Crystal  System  Functional  Remark  Lower limit of log10 of the uptake rate on Cl-terminated SiGe over that on SiO2 (400 °C)  Lower limit of log10 of the uptake rate on Cl-terminated SiGe over that on SiO2 (500 °C)  Lower limit of log10 of the uptake rate on Cl-terminated SiGe over that on SiO2 (600 °C)  Upper limit of log10 of the uptake rate on Cl-terminated SiGe over that on SiO2 (400 °C)  Upper limit of log10 of the uptake rate on Cl-terminated SiGe over that on SiO2 (500 °C)  Upper limit of log10 of the uptake rate on Cl-terminated SiGe over that on SiO2 (600 °C)
fully Cl-terminated Si$_{0.5}$Ge$_{0.5}$(100)-(2×1), every dimer atom bearing one Cl, relative to amorphous SiO$_{2}$ carrying 4.1 OH per nm²  initial uptake of Si3H8 with no inhibitor, precursor partial pressure 10 Pa  transition-state theory on rev-vdW-DF2//r2SCAN+rVV10 (no better than guessing on published processes)  this method missed its lab check on sticking probabilities; first steps on ideal surfaces, not a film's selectivity; one patch of a glass that a learned potential made; the limits are for a further step that takes 1 s or no time; the slab has a lower form; this approach missed its lab check on selectivity; uptake on Cl-terminated SiGe may be too low  -4.5  -3.9  -3.5  -1.7  -1.5  -1.3